Q: What does DFT (PBEsol) give for MnCoNi6 (P4/mmm, #123)?
A: The density of states within about 0.2 eV of the Fermi level is 1.180 states/eV per atom, the spin polarisation near the Fermi level is -60.88 %, the shear modulus (Hill average) is 105.8 GPa, the Young's modulus (Hill average) is 272.4 GPa, the elastic constant C11 is 300.3 GPa and the elastic constant C12 is 171.0 GPa.

Q: What does DFT (PBE) give for NiCu2 (I4/mmm) (+1.6% biaxial strain in the (001) plane, other dimensions held) (remark: doubtful)?
A: The density of states within about 0.2 eV of the Fermi level is 0.696 states/eV per atom.

Q: What does TPSS give for V2HfCN2 (P3m1)?
A: The density of states within about 0.2 eV of the Fermi level is 0.581 states/eV per atom.

Q: What does DFT (PBE) give for LuPb2AsSe6 (P4/mmm, #123)?
A: The density of states within about 0.2 eV of the Fermi level is 0.698 states/eV per atom.

Task: estimate the DFT-LDA result for NbO2 (I4_1/amd, #141).
Answer: density of states within about 0.2 eV of the Fermi level 0.242 states/eV per atom

Task: estimate the r2SCAN meta-GGA result for hcp Fe (P6_3/mmc, #194) ([1-100]–[11-20] shear strain: +3.38%).
Answer: density of states within about 0.2 eV of the Fermi level 1.116 states/eV per atom and mean Fermi velocity 3.963 10⁵ m/s

Q: What does PW91 give for VTaO4 (Cmmm) (at 5 GPa)?
A: The density of states within about 0.2 eV of the Fermi level is 0.531 states/eV per atom, the spin polarisation near the Fermi level is 95.31 % and the largest spin moment on one atom is 1.753 μB.

Task: estimate the rSCAN result for CrMoN2 (P3m1, #156) ([11-20]–[0001] shear strain: +2.25%) (remark: doubtful).
Answer: density of states within about 0.2 eV of the Fermi level 0.543 states/eV per atom

Task: estimate the r2SCAN meta-GGA result for KLiBi2O6 (R3m, #160).
Answer: density of states within about 0.2 eV of the Fermi level 1.077 states/eV per atom

Q: What does DFT (PBEsol) give for RhPt (R-3m, #166) ((0001)-plane biaxial strain: -1.6%)?
A: The density of states within about 0.2 eV of the Fermi level is 1.649 states/eV per atom, the mean Fermi velocity is 4.400 10⁵ m/s and the mean in-plane stress, positive in tension is -8.838 GPa.

Task: estimate the r2SCAN meta-GGA result for W5Mo3 (P2).
Answer: density of states within about 0.2 eV of the Fermi level 0.448 states/eV per atom

Task: estimate the PBE+D3(BJ) result for InSbTe3 (R3m, #160) (uniaxial [11-20] strain of +2%) (remark: doubtful).
Answer: density of states within about 0.2 eV of the Fermi level 0.172 states/eV per atom

Task: estimate the r2SCAN meta-GGA result for TaWC2 (P4/mmm, #123).
Answer: density of states within about 0.2 eV of the Fermi level 0.389 states/eV per atom and mean Fermi velocity 8.561 10⁵ m/s

Q: What does r2SCAN meta-GGA give for Ti4MoC2N3 (R3m, #160)?
A: The density of states within about 0.2 eV of the Fermi level is 0.417 states/eV per atom.

Task: estimate the r2SCAN meta-GGA result for Sr2ZrNbO6 (P4/mmm, #123) (under 9 GPa).
Answer: density of states within about 0.2 eV of the Fermi level 0.199 states/eV per atom

Task: estimate the DFT (PBEsol) result for SrCaRu2O6 (Amm2, #38) (remark: doubtful: the k-mesh, or the interpolation on it, may be too coarse).
Answer: density of states within about 0.2 eV of the Fermi level 0.681 states/eV per atom, spin polarisation near the Fermi level 0.38 % and largest spin moment on one atom 0.044 μB

Task: estimate the r2SCAN meta-GGA result for TaPd3 (Pm-3m).
Answer: density of states within about 0.2 eV of the Fermi level 1.579 states/eV per atom and mean Fermi velocity 2.141 10⁵ m/s

Task: estimate the DFT (PBE) result for CdPbPSb (R3m, #160).
Answer: density of states within about 0.2 eV of the Fermi level 0.386 states/eV per atom and mean Fermi velocity 4.388 10⁵ m/s

Q: What does DFT (PBEsol) give for Mn (Fm-3m, #225)?
A: The density of states within about 0.2 eV of the Fermi level is 1.436 states/eV per atom, the mean Fermi velocity is 4.150 10⁵ m/s, the shear modulus (Hill average) is 145.8 GPa, the Young's modulus (Hill average) is 378.4 GPa, the elastic constant C11 is 437.1 GPa and the elastic constant C12 is 249.4 GPa.
When Mn (I-43m) is measured, the Young's modulus is 201 GPa (293 K). When Mn (complex cubic, I-43m) is measured, the shear modulus is 82.6 GPa (polycrystal).

Task: estimate the DFT (PBEsol) result for TiZrN2 (P4/mmm) (at 2 GPa).
Answer: density of states within about 0.2 eV of the Fermi level 0.397 states/eV per atom and mean Fermi velocity 7.619 10⁵ m/s

Task: estimate the DFT (PBEsol) result for ordered Hf0.5Zr0.5N (P4/mmm, #123) ((100)-plane biaxial strain: +2%).
Answer: density of states within about 0.2 eV of the Fermi level 0.306 states/eV per atom, mean Fermi velocity 10.12 10⁵ m/s, energy relative to the unstrained cell 14.91 meV/atom and mean in-plane stress, positive in tension 10.21 GPa

Task: estimate the revTPSS result for ordered In0.5Al0.5Bi (R3m, #160) (remark: doubtful).
Answer: density of states within about 0.2 eV of the Fermi level 0.045 states/eV per atom

Q: What does DFT (PBE) give for YScIr4 (F-43m, #216)?
A: The density of states within about 0.2 eV of the Fermi level is 0.620 states/eV per atom.

Q: What does r2SCAN meta-GGA give for HfReS2Se2 (P-6m2, #187)?
A: The density of states within about 0.2 eV of the Fermi level is 0.401 states/eV per atom.

Q: What does DFT (PBE) give for FeNi2TeO6 (R3, #146) ((0001)-plane biaxial strain: +2%) (remark: not the ground state; doubtful)?
A: The density of states within about 0.2 eV of the Fermi level is 0.239 states/eV per atom, the spin polarisation near the Fermi level is -89.94 %, the largest spin moment on one atom is 3.835 μB and the energy relative to the unstrained cell is 7.529 meV/atom.

Q: What does BLYP give for L12 TaCo3 (Pm-3m, #221) (+1.5% (110) biaxial strain, out-of-plane dimension fixed)?
A: The density of states within about 0.2 eV of the Fermi level is 1.087 states/eV per atom, the mean Fermi velocity is 2.360 10⁵ m/s, the energy relative to the unstrained cell is 8.909 meV/atom and the mean in-plane stress, positive in tension is 7.262 GPa.

Task: estimate the vdW-DF-C09 result for B2NAs (C2/m, #12) (-3% (001) biaxial strain, out-of-plane dimension fixed).
Answer: density of states within about 0.2 eV of the Fermi level 0.111 states/eV per atom

Q: What does MS2 give for Ba2VNbO6 (P4/mmm, #123) (uniaxial [001] strain of +1.5%)?
A: The density of states within about 0.2 eV of the Fermi level is 0.228 states/eV per atom and the spin polarisation near the Fermi level is 82.30 %.

Q: What does DFT (PBEsol) give for ordered Ta0.75Nb0.25C (Cmmm, #65)?
A: The density of states within about 0.2 eV of the Fermi level is 0.326 states/eV per atom.

Task: estimate the DFT (PBE) result for Ca2SbPSe6 (Fm-3m, #225).
Answer: density of states within about 0.2 eV of the Fermi level 0.664 states/eV per atom

Task: estimate the optB88-vdW result for HfPtSe4 (P-3m1, #164).
Answer: density of states within about 0.2 eV of the Fermi level 0.106 states/eV per atom

Q: What does LAK give for Zr5C2O3 (R-3m)?
A: The density of states within about 0.2 eV of the Fermi level is 0.387 states/eV per atom.